HSE06 gives interstitial H near the interface of SiO2 on relaxed Si0.25Ge0.75(001) (1.2 Å inside a-SiO₂ from interface 2, coordinated by 1 Ge (q = +1) or 1 Si (q = -1)) (remark: one site in one model; a metastable level; its rebonding leaves an atom further out short of a bond; this method missed its lab check) an E(+1/0) − E_V, with E_V of Si₀.₂₅Ge₀.₇₅ of 0.26 eV, a trap depth below the Si₀.₂₅Ge₀.₇₅ conduction band edge, +1/0 transition of 0.57 eV, a thermodynamic transition level ε(+1/0) relative to the valence band maximum of amorphous SiO₂ of 4.64 eV and an E_C − E_t (+1/0, a-SiO₂) of 2.83 eV.